compound, symmetry, theory, Re(ε) at 633 nm, ε″(633 nm)
Y3Mg3Ni2, C2/m, r2SCAN, -2.7, 16
PbTe, Pm-3m, r²SCAN+rVV10, 34, 35
TbNi2Ge2, I4/mmm, r2SCAN, -0.04, 9.5
GdNpRu2, P4/mmm, r2SCAN, -3.4, 25
ScTi5C6, C2/m, r2SCAN, -0.13, 14
CaAu4In2Al, R-3m, r2SCAN, -14, 27
NbMnPd6, P4/mmm, r2SCAN, 3.3, 40
Cu7Zn, Fm-3m, r2SCAN, -12, 6.3
AgMnS2, P6_3/mmc, r2SCAN, 6.5, 6.0
Pd7Bi, Fm-3m, r2SCAN, -12, 25
Ti2FeIrSb2, R3m, r2SCAN, 18, 13
HfZr3O, Pm-3m, r2SCAN, 3.1, 31